| formula | space group | system | method | remark | result |
|---|---|---|---|---|---|
| bare (010) facet of the β polymorph of Ga2O3 | - | ordered monolayer of C6H6O (R-OH → RO* + H*, R = phenyl, H* on a surface anion) | rev-vdW-DF2 | not checked against measurements; the uncoated surface has a lower, rebuilt form; a small difference, which magnifies errors | energy change per molecule added on taking the packing density from 2.91 to 4.37 per nm² (negative if energy is released) -1.7 eV |
| iPrOH adsorbed on α-cristobalite SiO2(101) with 4.9 F per nm² | - | adsorbed as the whole molecule, 0.61 per square nanometre | r2SCAN+rVV10 | - | shortest H-bond donated by the adsorbate (O–H···O, H···acceptor distance) 2.26 Å; largest Δr(C–O) upon adsorption 0.011 Å |
| zinc-blende Ge0.5Si0.5 | - | Pt_i center, ordered model, charge q = 0 | r2SCAN | rough, as an atom is too loosely held to be harmonic | minimum principal value of the onsite force-constant tensor Φii of the platinum atom 1.7 eV/Å²; on-site force constant of Pt along the intermediate principal axis 9.9 eV/Å²; on-site force constant of Pt along the stiffest direction 9.9 eV/Å² |
| SiO2 with an underlying Si3N4 layer | - | N atom (bonded to 3 Si at 1.66 to 1.80 Å; 2.6 Å from the defect's centre; 4.0 Å into the amorphous Si3N4 from the interface) at interstitial O (charge -2; 3.2 Å into the amorphous Si3N4 from the interface) in a stack | HSE06 ΔSCF | atoms' shifts narrowly missed their lab check; one small model of the interface; not converged with the cell's size | core-level shift (CLS) of N 1s from its mean binding energy inside the pristine (defect-free) amorphous Si3N4 -1.34 eV |
| Ru2Al3 intermetallic | I4/mmm | Br at a vacancy trap on the Ru sublattice, 4 Ru and 5 Al around Br, with one Al hop giving V_Al + Al_Ru | r2SCAN | rough, from a coarse k-mesh | relaxation volume ΔV_rel 9.4 Å3 |
| bixbyite In2O3 | - | Ge_In-Zn_In complex, charge +1, spin 1/2, on the In site with 6 O at a mean 2.18 Å and the In site with 6 O at a mean 2.19 Å, about C1 symmetry, nucleus: In with 6 O at 2.11 to 2.43 Å, 2.43 Å from the atom with the most spin | r2SCAN on HSE06 geometries | a lower, rearranged state exists | e²Qq/h of ¹¹⁵In -125 MHz; spin-up minus spin-down electron count in the atom's Voronoi cell -0.004 electrons |
| HfSiO4 | I4_1/amd | F_O-V_O complex, charge +3, atom: Hf with 7 O at 2.08 to 2.28 Å and 1 F at 2.20 Å, 2.2 Å from the defect | PBEsol ΔSCF on r2SCAN geometries | such values missed their lab check, which had only other elements; the frozen core may make Hf's shifts 10 to 20% too large | Hf 4f core-level binding energy shift from the defect-free crystal 0.89 eV |
| perovskite BaTiO3 with 1 La for Ba and 1 Li for Ba in 8 formula units | - | lowest arrangement found, stress-free, space group P4mm, pseudocubic axes a ≤ b ≤ c | PBEsol | not checked against measurements | lattice constant a 3.925 Å; unit-cell edge length b 3.925 Å; c lattice parameter 4.039 Å; V_cell/Z 62.23 Å3; mean interoctahedral B–X–B bond angle 171.3 ° |